DFT results

| crystal | symmetry | method | average hole effective mass [m_e] |
|---|---|---|---|
| hexagonal SiAs | P63/mmc, no. 194 | r2SCAN+rVV10, averaged at 300 K | 0.339 |